Simulation summary

Calculations on Ba5 C2 F2 [Cm, no. 8] with r2SCAN meta-GGA yield a density ρ of 4.00 g/cm3, a cohesive energy per atom of 4.44 eV per atom and a density of states at the Fermi level of 0.16 per eV per atom.
Calculations on Mg1 Na1 Sb1 [F-43m, no. 216] with r2SCAN meta-GGA yield a density ρ of 3.36 g/cm3, a decomposition energy (negative if stable) of 68 meV atom⁻¹ and a cohesive energy per atom of 2.37 eV per atom.
With r2SCAN+U, we obtain for La2 Mn1 O6 Sr1 [P6_3/mmc, no. 194] a density ρ of 5.23 g/cm3 and a decomposition energy (negative if stable) of 264 meV atom⁻¹.
Calculations on Co1 Ir1 Zn2 [I4/mmm, no. 139] with r2SCAN meta-GGA yield a density ρ of 12.10 g/cm3, a decomposition energy (negative if stable) of 85 meV atom⁻¹, a cohesive energy per atom of 3.84 eV per atom and a density of states at the Fermi level of 0.38 per eV per atom.
Calculations on F8 Se1 Si1 [P1, no. 1] with r2SCAN+rVV10 yield a density ρ of 3.03 g/cm3, a decomposition energy (negative if stable) of 6 meV atom⁻¹ and a cohesive energy per atom of 4.07 eV per atom.
With OFR2, we obtain for C1 Fe3 Mn1 [Pm-3m, no. 221] a density ρ of 7.63 g/cm3 and a density of states at the Fermi level of 0.70 per eV per atom.
Experimentally, Cl1 K1 O3 (P21/m) has a density of 2.3 g/cm³ (298 K). Calculations on Cl1 K1 O3 [I-42m, no. 121] with r2SCAN meta-GGA yield a density ρ of 2.31 g/cm3, a decomposition energy (negative if stable) of 80 meV atom⁻¹ and a cohesive energy per atom of 2.97 eV per atom.
Calculations on As4 In5 P1 [P-4m2, no. 115] with r2SCAN+rVV10 yield a density ρ of 5.45 g/cm3, a decomposition energy (negative if stable) of 2 meV atom⁻¹ and a cohesive energy per atom of 3.26 eV per atom.
Calculations on C1 Mg1 Pd1 [P3, no. 143] with r2SCAN meta-GGA yield a density ρ of 6.32 g/cm3, a decomposition energy (negative if stable) of 187 meV atom⁻¹, a cohesive energy per atom of 4.77 eV per atom and a density of states at the Fermi level of 0.27 per eV per atom.
Calculations on C1 In1 Ti1 [C2/m, no. 12] with r2SCAN meta-GGA yield a density ρ of 5.91 g/cm3, a decomposition energy (negative if stable) of 361 meV atom⁻¹, a cohesive energy per atom of 5.19 eV per atom and a density of states at the Fermi level of 0.34 per eV per atom.
Calculations on Bi2 Po2 S1 [R-3m, no. 166] with r2SCAN+D4 yield a density ρ of 8.64 g/cm3 and a decomposition energy (negative if stable) of -7 meV atom⁻¹.
Calculations on Ba1 Co8 Ru1 Si4 [I4/mcm, no. 140] with r2SCAN meta-GGA yield a density ρ of 7.44 g/cm3, a decomposition energy (negative if stable) of 169 meV atom⁻¹, a cohesive energy per atom of 4.80 eV per atom and a density of states at the Fermi level of 0.50 per eV per atom.
Calculations on NiTi2Te5 [Cmcm] with r2SCAN+rVV10 yield a density ρ of 6.19 g/cm3, a decomposition energy (negative if stable) of 35 meV atom⁻¹, a cohesive energy per atom of 4.05 eV per atom and a density of states at the Fermi level of 0.42 per eV per atom.
Calculations on Mg3CdTe4 [P-43m] with r2SCAN+rVV10 yield a density ρ of 4.29 g/cm3, a decomposition energy (negative if stable) of 2 meV atom⁻¹ and a cohesive energy per atom of 3.00 eV per atom.
Calculations on In1 Mn6 Mo3 Si2 [Immm, no. 71] with r2SCAN meta-GGA yield a density ρ of 7.60 g/cm3, a cohesive energy per atom of 4.02 eV per atom and a density of states at the Fermi level of 0.714 per eV per atom.
With r2SCAN meta-GGA, we obtain for CaZnMnN2 [P3m1] a density ρ of 5.01 g/cm3, a decomposition energy (negative if stable) of 99 meV atom⁻¹ and a cohesive energy per atom of 3.89 eV per atom.
With r2SCAN+rVV10, we obtain for Be1 Mg1 Te2 [Pmn2_1, no. 31] a density ρ of 4.94 g/cm3, a decomposition energy (negative if stable) of 51 meV atom⁻¹ and a cohesive energy per atom of 3.37 eV per atom.
With r2SCAN+rVV10, we obtain for P1 Se3 Y1 [P-1, no. 2] a density ρ of 4.63 g/cm3, a decomposition energy (negative if stable) of 102 meV atom⁻¹ and a cohesive energy per atom of 4.25 eV per atom.
With r2SCAN+U, we obtain for Li8Mn3Ge4O15 [P1] a density ρ of 3.71 g/cm3.
With r2SCAN+rVV10, we obtain for Au1 Bi1 O5 S1 [P2_1/c, no. 14] a density ρ of 7.37 g/cm3, a decomposition energy (negative if stable) of 129 meV atom⁻¹ and a cohesive energy per atom of 4.10 eV per atom.
With r2SCAN meta-GGA, we obtain for Ca1 Hf5 Pd1 [P4/nmm, no. 129] a density ρ of 10.68 g/cm3, a decomposition energy (negative if stable) of 107 meV atom⁻¹, a cohesive energy per atom of 5.55 eV per atom and a density of states at the Fermi level of 0.93 per eV per atom.
With r2SCAN meta-GGA, we obtain for La1 Pd6 Si3 [Pnma, no. 62] a density ρ of 8.76 g/cm3, a decomposition energy (negative if stable) of 19 meV atom⁻¹, a cohesive energy per atom of 5.05 eV per atom and a density of states at the Fermi level of 0.44 per eV per atom.
With r2SCAN meta-GGA, we obtain for Co1 Si2 Sn1 [P4/mbm, no. 127] a density ρ of 6.25 g/cm3, a decomposition energy (negative if stable) of 349 meV atom⁻¹, a cohesive energy per atom of 4.28 eV per atom and a density of states at the Fermi level of 0.36 per eV per atom.
With r2SCAN+U, we obtain for SrFe4V2O12 [R-3] a density ρ of 4.54 g/cm3 and a decomposition energy (negative if stable) of 100 meV atom⁻¹.